{"compound": "InGaZnO4 in the amorphous phase", "system": "Ga atom (bonded to 4 O; 2.56 Å from the defect) at an O vacancy holding two H (charge 0; as two H on metals; the missing O was bonded to 2 In, 1 Ga and 1 Zn; nearest metals In at 2.1 Å, Zn at 2.2 Å, Ga at 2.3 Å, In at 2.6 Å and Zn at 3.0 Å)", "method": "LAK on r2SCAN geometries", "remark": "such values missed their lab check; a learned potential made the glass", "⁷¹Ga quadrupolar coupling constant C_Q [MHz]": 18.6}